DFT results

PBEsol run on Q³ α-cristobalite SiO2(101) surface (4.9 SiOH nm⁻²), band of the Si-O stretch of OH bonded to Si (mixed with the bend of OH bonded to Si; motion of the slab's own bonds; 9 modes per cell) at the reacting site before the step O-H* + Hf(OiPr)4 → O-Hf(OiPr)3* + iPrOH, 1.6 nm² cell (remark: not checked against measurements; rough, from few k-points) finished: infrared band strength per cell, summed over the two in-plane axes = 1100 km/mol
r2SCAN with HSE06 band edges run on FeSi-type ruthenium monosilicide, Pd interstitial (Pd(i)), in the growth that favours it most, with chemical potentials relative to the elements of -0.37 eV for Pd (remark: an unsure finite-size correction; a lower state may be missing; not checked against measurements) finished: formation energy at the VBM for charge state 0 = 5.43 eV, formation energy at the VBM for charge state -1 = 5.92 eV, defect formation energy with E_F halfway between the VBM and CBM = 5.43 eV
RPBE on r2SCAN geometries run on TaSi2 (P6222), Sc migration by the vacancy mechanism, on Ta's site, paired with a vacancy of Ta (remark: not checked against measurements; an upper bound; activation energies built on it missed their lab check) finished: activation energy for migration in the [001] direction = 5.42 eV, upper bound on the barrier to 3D long-range migration, E_m = 5.48 eV, E_saddle,max (solute hops) − E_min (solute–vacancy pair) = 5.35 eV
r2SCAN+rVV10 on rescaled rev-vdW-DF2 geometries run on outward diffusion of H at the Mo(111) surface, the most weakly bound atom of an adsorbed layer of 9.7 H atoms/nm² (5 per cell), with the others left on the surface, from its most stable site up to 2.15 Å deep to that on the surface (remark: not checked against measurements) finished: overall energy barrier without zero-point correction = 0.30 eV